BaF₈Mn₂Zn (space group P2/m) by r2SCAN+U => average spin moment per Mn atom including induced moments 5 Bohr magnetons
Ca₂MnO₆W (space group R3) by r2SCAN+U => average spin moment per Mn atom including induced moments 5 Bohr magnetons
Gd3InO6 (space group R-3) by r2SCAN => average spin moment per Gd atom including induced moments 7 Bohr magnetons
KNiH₉C₂O₁₀ (space group P-1) by r2SCAN+U => average spin moment per Ni atom including induced moments 2 Bohr magnetons